Simulation summary

La$_4$AlS$_3$ (space group Pm$\bar{3}$m); r2SCAN; mass per unit volume: 5.15 g/cm^3; DOS at the Fermi level: 0.297 per eV per atom
Si$_{12}$C$_{13}$P (space group I$\bar{4}$), (150) surface plane; r2SCAN; γ$_{surf}$: 3.30 J/m^2
Ge$_2$Si (space group P4$_3$2$_1$2); r2SCANh; calculated minimum direct band gap: 1.53 eV; calculated band gap with SOC: 1.50 eV; mass per unit volume: 4.83 g/cm^3; E$_{compound}$ − E$_{competing}$ phases: 199 meV per atom
ZnSnN$_2$ (space group Pmc2$_1$); r2SCAN+rVV10; κ$_L$ along a at 300 K (BTE, r2SCAN): 64.85 W m-1 K-1; κ$_{lat}$,b (300 K, BTE, r2SCAN): 49.03 W m-1 K-1; lattice thermal conductivity κ$_L$ in the c direction at 300 K from the phonon BTE with the r2SCAN functional: 54.60 W m-1 K-1; phonon mean free path at 50% cumulative lattice thermal conductivity at 300 K (BTE, r2SCAN): 217.4 nm; average lattice thermal conductivity κ$_L$ at 300 K without isotope scattering (Boltzmann transport equation, r2SCAN): 66.71 W m-1 K-1; fractional four-phonon contribution to the inverse lifetime of heat-carrying phonons at 300 K from Boltzmann transport theory at the r2SCAN level: 6.0 %